First-principles data

Formula & Space group & Case & Method & Result \\
\hline
α-AlF3 & R-3c & on the lattice of GaF3 & PET-OMat-S+D3(BJ) (machine-learned potential) & G_VRH 62.47 GPa; E_Hill 104.7 GPa; second-order elastic constant C11 90.05 GPa; second-order elastic constant C12 -48.67 GPa; second-order elastic constant C13 12.29 GPa; second-order elastic constant C33 160.6 GPa \\
monoclinic VW₂CN₂ & No. 8 & - & PET-MAD-S 1.6 (machine-learned potential) & G_VRH 189.5 GPa; E_Hill 470.6 GPa \\
orthorhombic hafnium niobium nitride (HfNb₃N₄) & No. 44 & - & PET-OMat-S (machine-learned potential) & G_VRH 159.8 GPa; E_Hill 408.2 GPa; VRH Poisson's ratio 0.277; polycrystalline longitudinal sound velocity 7.350 km/s; transverse elastic wave velocity in the polycrystal 4.080 km/s; θD from the mean sound velocity 606.6 K \\
cubic Nb-Cd compound NbCd₃ & No. 221 & - & MACE-MPA-0 (machine-learned potential) & G_VRH 53.17 GPa; E_Hill 136.0 GPa; second-order elastic constant C11 141.2 GPa; second-order elastic constant C12 83.24 GPa; second-order elastic constant C44 79.78 GPa; VRH Poisson's ratio 0.279 \\
tetragonal Ba₂AlTaO₆ (barium aluminum tantalate) & No. 123 & - & SevenNet-0+D3(BJ) (machine-learned potential) & G_VRH 101.3 GPa; E_Hill 249.6 GPa; second-order elastic constant C11 298.1 GPa; second-order elastic constant C12 100.0 GPa; second-order elastic constant C13 97.60 GPa; second-order elastic constant C33 222.9 GPa \\
Hf2VCN2 & P-3m1 & - & SevenNet-0 (machine-learned potential) & G_VRH 65.36 GPa; E_Hill 182.2 GPa; second-order elastic constant C11 366.8 GPa; second-order elastic constant C12 226.7 GPa; second-order elastic constant C13 246.2 GPa; second-order elastic constant C33 412.1 GPa \\
trigonal ZnHgSeTe & No. 156 & - & GGA-PBE & G_VRH 15.50 GPa; E_Hill 41.23 GPa; second-order elastic constant C11 57.68 GPa; second-order elastic constant C12 31.20 GPa; second-order elastic constant C13 26.84 GPa; second-order elastic constant C33 81.90 GPa \\
monoclinic indium gallium aluminum nitride (InGa₄AlN₆) & No. 8 & - & PET-OMat-S (machine-learned potential) & G_VRH 97.24 GPa; E_Hill 242.5 GPa; VRH Poisson's ratio 0.247; theoretical Vickers hardness (Hv, empirical model) 14.68 GPa; polycrystalline longitudinal sound velocity 7.116 km/s; transverse elastic wave velocity in the polycrystal 4.126 km/s \\